DFT results

LC-ωPBE predicts that Ge_2O≡Ge dangling bond near the Ge(001)/HfO2 interface (0.4 Å into the Ge from interface 2, the lower (001) face of Ge against HfO2, total charge 0, reaction: Ge• + H2O → Ge-OH + H) (remark: one path at one site in one model; the start was held apart, and is no minimum; the released atom ends up bonded, not free; may include a change elsewhere in the stack; the path dips below its start; not checked against measurements) has an energy of the reaction-path starting point relative to the neutral dangling bond and H2O at infinite separation of 0.09 eV.